DFT results

ordered InP0.25Sb0.75 in I-42m
functional: HSE06 hybrid DFT
volume: 32.4 Å³ per atom

CrO2Cl2 in P2_1
functional: r2SCAN+D3(BJ)
volume: 20.6 Å³ per atom